Hf4N3 in #139 by DFT (PBEsol) => volume 13 Å³ per atom
Ge4TeS3 in #221 by PET-MAD-S 1.6 (machine-learned potential) => volume 22 Å³ per atom